First-principles data

rhombohedral PbMg2ZrO6 (R3, #146), neutral oxygen vacancy (VO) | r²SCAN | total magnetic moment change ΔM upon vacancy formation: 0.00 μ_B
Be27PoS26 (R3m) | r²SCAN | volume: 15 A^3/atom